Simulation summary

* Ge5 Sn3 [Cm, #8]: DFT (PBE) cell volume per atom 29 A^3/atom
* H2PbCo2As2O10 [C2/m]: DFT (PBE) ρ_calc 5.523 g/cm³, mean nearest-neighbour (NN) spacing 1.626 Å, lattice parameter along the a axis 9.074 Å, b lattice parameter 5.991 Å, lattice constant c 7.676 Å, conventional-cell β 113.4 degrees